When Fe2Cu4PtNi [Amm2, no. 38] is calculated with PET-OMat-S (machine-learned potential), the transverse wave speed c_T in a polycrystalline solid is 2.296 km s⁻¹ and the Debye temperature derived from elastic moduli is 331.8 K.
We ran MACE-MPA-0 (machine-learned potential) on La4Te3SO4 [Cm] and found that its transverse wave speed c_T in a polycrystalline solid is 1.785 km s⁻¹ and its Debye temperature derived from elastic moduli is 212.3 K.
When ordered CsYCdTe2.5Se0.5 [Amm2, no. 38] is calculated with PET-OMat-S+D3(BJ) (machine-learned potential), the transverse wave speed c_T in a polycrystalline solid is 1.662 km s⁻¹ and the Debye temperature derived from elastic moduli is 167.4 K.
We ran PET-MAD-S 1.6 (machine-learned potential) on KNa3Au8 [P3m1] and found that its transverse wave speed c_T in a polycrystalline solid is 1.509 km s⁻¹ and its Debye temperature derived from elastic moduli is 182.7 K.
When ordered In0.25Ga0.75P0.5As0.5 [Pm, no. 6] is calculated with r²SCAN, the transverse wave speed c_T in a polycrystalline solid is 3.035 km s⁻¹ and the Debye temperature derived from elastic moduli is 353.6 K.
We ran PET-OMat-S (machine-learned potential) on Sc3AlIn2N6 [C2/m, no. 12] and found that its transverse wave speed c_T in a polycrystalline solid is 4.553 km s⁻¹ and its Debye temperature derived from elastic moduli is 665.1 K.
When MgZnSi2O6 [R3] is calculated with rigid-ion Morse (force field), the transverse wave speed c_T in a polycrystalline solid is 4.062 km s⁻¹ and the Debye temperature derived from elastic moduli is 652.7 K.
We ran SevenNet-0 (machine-learned potential) on Ca4Li7Al [P2/m, no. 10] and found that its transverse wave speed c_T in a polycrystalline solid is 2.708 km s⁻¹ and its Debye temperature derived from elastic moduli is 302.4 K.
When Ge5C3 [P-43m, no. 215] is calculated with LDA, the transverse wave speed c_T in a polycrystalline solid is 4.004 km s⁻¹ and the Debye temperature derived from elastic moduli is 544.5 K.
When ordered Zn0.75Cd0.25O [P-43m, no. 215] is calculated with SevenNet-l3i5 (machine-learned potential), the transverse wave speed c_T in a polycrystalline solid is 2.304 km s⁻¹ and the Debye temperature derived from elastic moduli is 325.8 K.
We ran MACE-MPA-0 (machine-learned potential) on ordered Li2Si0.5Ge0.5O3 [Cm, no. 8] and found that its transverse wave speed c_T in a polycrystalline solid is 4.002 km s⁻¹ and its Debye temperature derived from elastic moduli is 600.0 K.
When ordered ScAs0.25P0.75 [Pm-3m, no. 221] is calculated with PET-OMat-S (machine-learned potential), the transverse wave speed c_T in a polycrystalline solid is 3.916 km s⁻¹ and the Debye temperature derived from elastic moduli is 482.3 K.